Computed values

Within rev-vdW-DF2, SiH3SiH2 at Ni-terminated Ni2Si(100) (δ phase, b < a < c axis convention) precovered by 2.9 PF3 per nm² (1.05 nm² of surface per periodic cell) (remark: the layer rearranges into a higher form than its reference, and a lower one may exist) is found to have a d(Si_ads–Ni_surf), shortest of 2.30 Å, a d_min(Si_ads-Si_surf) of 2.87 Å, a d(H_ads–Ni_surf), shortest of 1.56 Å, a maximum Si-H bond length within the adsorbate of 1.76 Å and a d(Si–Si) in the adsorbate of 2.37 Å.

Within r²SCAN, Al substituting for Si at the coincidence interface of tetragonal MoSi2(110) with Si-terminated 3C-SiC(111) (one solute atom per 0.71 nm², matched at 4:9 surface cells, rotated by 0.1°, SiC strained by -2% and -2.3%) (remark: not checked against measurements; an idealized interface, with no sites tried inside the SiC; includes a transfer of charge that parted faces wouldn't have) is found to have a solute energy on the SiC fracture surface minus that on a substitutional site in bulk MoSi2 of -0.01 eV.

Within rev-vdW-DF2, the reaction Cu(CH3CH(CH2)CH3)* + H* → Cu* + CH3CH(CH3)CH3* on Al/Cu-terminated η2-CuAl(001) (axes b < c < a) is found to have a dTS(Cu-C), breaking bond of 2.10 Å, a transition-state C–H distance for the bond being formed of 1.68 Å, an absolute value of the transition-state imaginary frequency, frozen slab of 1065 cm^-1, a transition-state net Bader charge of the adsorbate of -0.61 e and a zero-point energy correction to the forward activation energy of 0.02 eV.

the reactant complex of the gas-phase abstraction W((CH3)3CN)2(N(CH3)2)2 + H → W((CH3)3CN)2(CH3NCH2)(N(CH3)2) + H2 (calculated as a doublet) was studied in PBE0-D3(BJ)//ωB97X-D3(BJ) (remark: not checked against measurements), where its ΔH_298 with respect to the isolated reactants equals -40.5 kJ/mol.

Within PBEsol on HSE06 geometries, a nearest-neighbor Hf_Al–Hf_Al pair in α-Al2O3 (charge -1, spin 1/2, about Ci symmetry, nucleus: Al with 6 O at 1.74 to 2.05 Å, 3.34 Å from the atom with the most spin, mean of 2 alike) (remark: the isotropic part lacks core polarization) is found to have an a_iso(²⁷Al) of 22.7 MHz and a ²⁷Al dipolar hyperfine coupling b (A∥ = a_iso + 2b) of 1.14 MHz.

The reaction PH2C(CH3)3(g) → PHC(CH3)3* + H* (dissociative adsorption) at two atoms of one trimer (bare As and bare As) on bare GaAs(111)B surface in its (2×2) phase (cell cross-section 1.66 nm² parallel to the surface) was studied in r2SCAN+rVV10, where its P-As bond length of the newly formed bond in the product equals 2.32 Å and its H-As bond length of the newly formed bond in the product equals 1.53 Å.

Within r²SCAN, a Ga atom (bonded to 4 O; 2.35 Å from the defect) at interstitial H (charge -1; as a hydroxyl; nearest metals Ga at 2.3 Å, Zn at 2.6 Å, In at 2.7 Å, Ga at 2.7 Å and Ga at 3.0 Å) in amorphous In-Ga-Zn-O (In:Ga:Zn = 3:2:1) (remark: such values missed their lab check; a learned potential made the glass; it may ionize in a larger cell; metals trap two of the electrons, and in HSE06 such forms are almost never as stable as charge +1) is found to have a ⁷¹Ga quadrupolar coupling constant C_Q of -16.2 MHz and a η (EFG) of 0.50.

Within HSE06 on r2SCAN geometries, a Ga atom (neighbours O at 1.90, 2.01, 2.01, 2.05 and 2.18 Å; H at 1.73 Å; nearest metal Ga at 2.96 Å; 1.73 Å from the defect) at an O vacancy with one H 3.4 Å away (charge 0; as H on metal; the missing O was bonded to 3 Ga; the metals nearest to the vacant site are Ga at 2.2 Å, Ga at 2.4 Å, Ga at 2.6 Å, Ga at 3.1 Å and Ga at 3.3 Å) in amorphous Ga2O3 (remark: not checked against measurements; a learned potential made the glass; this method's Ga and In couplings were 30 to 70% too small in two measured radicals; the isotropic part lacks core polarization; this form is never the stable one in HSE06) is found to have an isotropic component of the ⁶⁹Ga hyperfine coupling tensor of 37.5 MHz, a ⁶⁹Ga principal hyperfine coupling (smallest in magnitude) of 35.3 MHz, an intermediate-magnitude ⁶⁹Ga A-tensor principal component of 35.5 MHz and a gallium-69 principal hyperfine parameter A of largest magnitude of 41.6 MHz.